Computed values

c-BAs, point defect Taᵢ
functional: r2SCAN
shortest Ta–B separation, defect charge -1: 2.13 Å